Calculated properties

A (10-11) film of Au3SnBi3 (about 14 Å thick (on the ordered crystal's own axes)) was studied in DFT-HSE06, where its electronic DOS in a window of about ±0.2 eV centered on the Fermi energy equals 0.343 states/eV per atom.
Gallium on the aluminum site (Ga(Al)) (site 1 of 2) in YNi₂Al₃ (No. 191) (1 in 18) was studied in DFT-PBEsol, where its energy of substitution equals 0.07 eV.
Within DFT-r2SCAN, Hf₃Ir₂Cu (No. 10) is found to have an electronic DOS in a window of about ±0.4 eV centered on the Fermi energy of 0.530 states/eV per atom.
Within PET-MAD-S 1.6 (machine-learned potential), a neutral In-on-As antisite (site 3 of 3) in In4Ga2As3Sb3 (P1) (36-atom cell, from the pure elements) is found to have a formation energy E_f of 2.10 eV.
Within revTPSS, Ca₄GeTe₃Se₂ (No. 1) (remark: doubtful: it includes the strain energy of another functional's geometry) is found to have a ΔE_f of -1.52 eV per atom.
Within DFT-r2SCAN, NbRh (No. 10) is found to have an electronic DOS in a window of about ±0.4 eV centered on the Fermi energy of 0.926 states/eV per atom.
Nickel on the cobalt site (Ni(Co)) in CoSi₄ (No. 139) (1 in 5) was studied in r²SCAN+rVV10, where its electronic DOS in a window of about ±0.4 eV centered on the Fermi energy equals 0.272 states/eV per atom.
the (001) Sr₂ZnO₃ surface (No. 15) (17.7 Å film) was studied in optB88-vdW, where its E_vac − E_CBM equals 2.59 eV.
The neutral iridium self-interstitial (Irᵢ) in Ba₂Ir₃AgSn₄ (No. 115) (30-atom cell) was studied in BEEF-vdW, where its electronic DOS in a window of about ±0.4 eV centered on the Fermi energy equals 0.636 states/eV per atom.
Within rev-vdW-DF2, neutral interstitial hydrogen (Hᵢ) in LaRuGe (No. 129) (24-atom cell) is found to have an electronic DOS in a window of about ±0.4 eV centered on the Fermi energy of 0.652 states/eV per atom.
Within r²SCAN+SOC, the (110) BaPdGa surface (No. 198) (9.6 Å film) is found to have a workfunction of 2.21 eV.
Within DFT-HSE06, Zn₆AgTi₇O₂₁ (No. 1) (close pair) is found to have a calculated largest gap near E_F of 2.660 eV and a calculated E_gap (HOMO-LUMO) of 1.187 eV.